Compound	Case	Method	Remark	log10 of the ZPE-corrected reverse rate constant in s⁻¹ at 125 °C	log10 of the ZPE-corrected reverse rate constant in s⁻¹ at 400 °C
near-interface O vacancy in GeO2/Ge(001)	0.6 Å into the amorphous GeO2 from interface 1, total charge 0, reaction: Ge-Ge + HF → Ge-F + H-Ge	r2SCAN + transition-state theory with a kT/h prefactor	one path at one site in one model; the bonds that change differ from those named; may include a change elsewhere in the stack; the products have a lower arrangement; not checked against measurements	-8.3	0.6
regular Si-Si bonding site near the interface of Si(001) with Si4O5N2	0.1 Å into the amorphous Si4O5N2 from interface 2, total charge 0, reaction: Si-Si + HF → Si-F + H-Si	r2SCAN + transition-state theory with a kT/h prefactor	one path at one site in one model; not checked against measurements	1.1	6.1
a C dangling bond (backed by three C) near the interface of SiO2 on diamond(111)	0.8 Å into the diamond from interface 2, total charge 0, reaction: C• + H2 → C-H + H	LC-ωPBE + transition-state theory with a kT/h prefactor	one path at one site in one model; not checked against measurements	7.9	10.2
dangling bond on an As atom bonded to two Ga and one Al, close to the interface of As-terminated GaAs(001) with Al2O3	1.0 Å into the GaAs from interface 2, the lower As-terminated (001) face of GaAs against Al2O3, total charge +1, reaction: As-H + H on an anion → bare As + H2	HSE06 + transition-state theory with a kT/h prefactor	one path at one site in one model; the bonds that change differ from those named; an end point may not be fully relaxed; more than one step, with one saddle converged; not checked against measurements	-13.4	-2.4
a regular Zn-O bond near the interface of amorphous Al2O3 on amorphous In3GaZn2O8	0.6 Å into the amorphous In3GaZn2O8 from interface 2, total charge 0, reaction: Zn-O + H2 → Zn-H + H-O	RPBE + transition-state theory with a kT/h prefactor	one path at one site in one model; may include a change elsewhere in the stack; not checked against measurements	1.2	6.2
a Si dangling bond (backed by three C) near the interface of SiO2 on the polar faces of 4H-SiC	0.8 Å into the 4H-SiC from interface 1, the Si face, (0001), of 4H-SiC against SiO2, total charge 0, reaction: Si• + NH3 → Si-NH2 + H	LC-ωPBE + transition-state theory with a kT/h prefactor	one path at one site in one model; an end point may not be fully relaxed; more than one step, with one saddle converged; not checked against measurements	6.5	9.4
intact Zn–O bond near the amorphous HfO2/amorphous InGaZnO4 interface	0.4 Å into the amorphous HfO2 from interface 1, total charge 0, reaction: Zn-O + H2 → Zn-H + H-O	HISS + transition-state theory with a kT/h prefactor	one path at one site in one model; the products have a lower arrangement; not checked against measurements	8.7	10.7
a Si dangling bond (backed by two Si and one O) near the interface of SiO2 on Si0.75Ge0.25(001) strained to Si	0.7 Å into the Si0.75Ge0.25 from interface 2, total charge 0, reaction: Si• + H2O → Si-OH + H	HISS + transition-state theory with a kT/h prefactor	one path at one site in one model; the released atom ends up bonded, not free; an end point may not be fully relaxed; more than one step, with one saddle converged; not checked against measurements	-3.8	3.3